First-principles data

formula	system	method	on-site magnetic moment μ of the outermost Cu atoms [μ_B]
mitscherlichite (K₂CuCl₄·2H₂O)	(110)-oriented surface, outermost layer a half-occupied layer of K, subsurface Cl	r2SCAN meta-GGA	0.66